DFT results

Task: estimate the HSEsol result for cubic Cu$_{4}$CoNb [F$\bar{4}$3m] (-1.5% biaxial strain in the (001) plane).
Answer: volume 12 Å³ per atom

Q: What does GAM give for Heusler AlCo$_{2}$Nb?
A: The volume is 13 Å³ per atom.

Task: estimate the HSE06 result for rhombohedral Lu$_{8}$O$_{8}$H$_{7}$F [R3m] (at 15 GPa).
Answer: volume 11 Å³ per atom

Q: What does PBEsol give for orthorhombic GeSi$_{6}$C [Amm2] (+0.75% uniaxial strain along [001])?
A: The volume is 18 Å³ per atom.